Simulation summary

Calculations on orthorhombic RbPdF<sub>5</sub> [Imma, orthorhombic] with r2SCAN meta-GGA yield an effective mass of electrons of 1.60 m0. Calculations on C9H6S2 [P-1] with r2SCAN+rVV10 yield an effective mass of electrons of 3.60 m0. Calculations on YMnW2O8 [P-1] with r2SCAN+U yield an effective mass of electrons of 5.60 m0. With r2SCAN meta-GGA, we obtain for monoclinic Cd<sub>2</sub>OS [Cm, monoclinic] an effective mass of electrons of 0.12 m0. Calculations on rhombohedral Cs<sub>2</sub>N<sub>2</sub>Te [R-3m, rhombohedral] with r2SCAN+rVV10 yield an effective mass of electrons of 1.50 m0. Calculations on triclinic C<sub>22</sub>H<sub>24</sub>N<sub>4</sub>O<sub>10</sub> [P-1, triclinic] with r2SCAN+rVV10 yield an effective mass of electrons of 1.90 m0. With r2SCAN+rVV10, we obtain for monoclinic Rb<sub>2</sub>Ga<sub>2</sub>Se<sub>3</sub> [C2/m, monoclinic] an effective mass of electrons of 0.30 m0. Calculations on tetragonal Sr<sub>2</sub>ZnO<sub>2</sub>Cl<sub>2</sub> [I4/mmm, tetragonal] with r2SCAN meta-GGA yield an effective mass of electrons of 0.42 m0. With r2SCAN+U, we obtain for rhombohedral NaBa<sub>3</sub>FeO<sub>6</sub> [R-3c, rhombohedral] an effective mass of electrons of 14.00 m0. Calculations on Li3TbHo2Se6 [C2/m] with r2SCAN meta-GGA yield an effective mass of electrons of 0.44 m0. With r2SCAN meta-GGA, we obtain for monoclinic Ba<sub>2</sub>Ag(PO<sub>4</sub>)<sub>2</sub> [C2/m, monoclinic] an effective mass of electrons of 4.40 m0. With r2SCAN+rVV10, we obtain for monoclinic Cs<sub>3</sub>TbEr<sub>2</sub>Se<sub>6</sub> [C2/m, monoclinic] an effective mass of electrons of 0.45 m0.